Formula & Case & Theory & Remark & Mean Cl-La ICOHP for added Cl bonded to 2 La [eV] & ⟨ICOBI⟩(Cl–La), added Cl, CN_La = 2 \\
\hline
restructured hexagonal La2O3(0001) surface, hydroxylated with OH groups, onto which 1.7 HCl per nm² have been adsorbed & 1.20 nm² cell & r²SCAN+rVV10 & a rebuilt layer, which a real surface needn't reach; from a provisional projection & -2.17 & 0.35 \\